Calculated properties

Within r2SCAN+rVV10, a surface Ni atom (bonded to 9 Ni, and to Ti of the adsorbate; level with the adsorbate-free surface's top heavy atom; one of 2 alike) beside the adsorbed product of the step Ti(NMe2)4 → Ti(NMe2)3* + NMe2* on clean Ni(111) surface (areal coverage of 1.20 per square nanometer) (remark: the product may have lower forms) is found to have a smallest bonded Ni–Ni distance of 2.41 Å, a longest Ni–Ni bond length of 2.50 Å and an interatomic distance of the Ni-Ti bond (substrate to adsorbate) of 3.04 Å.